{"compound": "*CHCHCCHCHC → *CCHCHCCHC + *H over Ru(10-11)", "method": "rev-vdW-DF2", "C-H distance in the transition state (breaking bond) [Å]": 1.54, "magnitude of the transition state's imaginary frequency (rigid slab) [cm-1]": 865, "net Bader charge on the adsorbate in the transition state [e]": -1.42, "zero-point correction to the forward barrier [eV]": -0.13}